DFT results

r2SCAN meta-GGA run on (114)-oriented W₂TiB₄ surface in Immm finished: vacuum work function = 4.41 eV
r2SCAN meta-GGA run on Mg2Pd2Ag in P4/mbm finished: total magnetic moment per atom = 0.00 Bohr magnetons per atom
r2SCAN meta-GGA run on Be₃Pd₃Ni₂ in P4/mmm finished: E_form = -0.41 eV atom⁻¹
r2SCAN+U run on Cs₈Mo₃O₁₆As in P1 finished: K0 = 22 GPa